* adsorbed C2H2 on CoAl(110) (mixed Al/Co termination, CO precoverage 4.4 nm⁻²), simulation cell of 0.91 nm² in the surface plane: rev-vdW-DF2 d_min(C–Co), adsorbate C to surface Co 2.02 Å, d_min(C–Al), adsorbate C to surface Al 2.05 Å, intra-adsorbate C–H bond length 1.10 Å, r(C–C) within the adsorbate 1.38 Å
* cyclo-C(CCH2)CHCHCHCH/CoSi2(110) (Co/Si termination): rev-vdW-DF2 d_min(C–Co), adsorbate C to surface Co 2.06 Å, d_min(C–Si), adsorbate C to surface Si 1.88 Å, longest C-C bond length in the adsorbate 1.52 Å